When amorphous Ta51Bi36La13 oxide is calculated with r2SCAN+rVV10 (remark: a learned potential made the glass), the mass density (ρ) is 7.971 g/cm³, the modulus of elasticity is 67.4 GPa, the mean cationic coordination number ⟨CN⟩ is 5.95, the average bond length d_avg is 2.191 angstrom and the formation energy per atom is -2.66 eV atom⁻¹. We ran r2SCAN+rVV10 on amorphous Nb94Ti6 oxide (remark: a learned potential made the glass) and found that its mean cationic coordination number ⟨CN⟩ is 5.49, its average bond length d_avg is 1.947 angstrom and its formation energy per atom is -2.86 eV atom⁻¹. When amorphous Si0.57Al0.3Y0.13O0.714N0.714 is calculated with r2SCAN with HSE06's shift (remark: a learned potential made the glass), the calculated band gap energy by the Tauc method is 4.58 eV and the refractive index at 633 nm is 1.895. We ran r2SCAN+rVV10 on amorphous As5Te58S37 (remark: a learned potential made the glass) and found that its mass density (ρ) is 4.634 g/cm³, its modulus of elasticity is 16.3 GPa, its average atomic coordination is 2.22, its average bond length d_avg is 2.559 angstrom and its formation energy per atom is 0.117 eV atom⁻¹. We ran r²SCAN on amorphous 93.6TiO2·6.4Al2O3 (remark: a learned potential made the glass) and found that its static dielectric constant is 27.7. When amorphous Ga15Ge40Si5S40 is calculated with r2SCAN+D3 (remark: a learned potential made the glass), the formation energy per atom is -0.231 eV atom⁻¹. When amorphous Ga25Si11Se36S28 is calculated with r2SCAN+rVV10 (remark: a learned potential made the glass), the mass density (ρ) is 3.678 g/cm³, the modulus of elasticity is 27.2 GPa, the average atomic coordination is 2.96, the average bond length d_avg is 2.327 angstrom and the formation energy per atom is -0.552 eV atom⁻¹. We ran r²SCAN on amorphous 69Al2O3·31Y2O3 (remark: a learned potential made the glass) and found that its static dielectric constant is 12.7. We ran r²SCAN on amorphous 50SnO2·30GeO2·20WO3 (remark: a learned potential made the glass) and found that its static dielectric constant is 10.4. We ran r2SCAN with HSE06's shift on amorphous B20C80 (3.182 g/cc) (remark: a learned potential made the glass; this method failed a lab check: refractive index) and found that its refractive index at 633 nm is 3.110. When amorphous 41ZrO2·29SiO2·25HfO2·5TiO2 is calculated with r2SCAN with HSE06's shift (remark: a learned potential made the glass), the calculated band gap energy by the Tauc method is 5.07 eV and the refractive index at 633 nm is 1.966. We ran r²SCAN on amorphous Ge5Se50Te45 (remark: a learned potential made the glass) and found that its static dielectric constant is 22.2.